1. a-InGaZnO4, Ga atom (bonded to 5 O; 3.85 Å from the defect) at an O vacancy holding one H (charge -1; as H on metal; the missing O was bonded to 3 In and 1 Zn; nearest metals Zn at 1.7 Å, In at 2.0 Å, In at 2.3 Å, In at 2.3 Å and Zn at 3.0 Å): LAK on r2SCAN geometries (remark: such values missed their lab check; a learned potential made the glass; it may ionize in a larger cell; metals trap two of the electrons, and in HSE06 such forms are almost never as stable as charge +1) ⁷¹Ga quadrupole coupling C_Q (eQV_zz/h) -7.7 MHz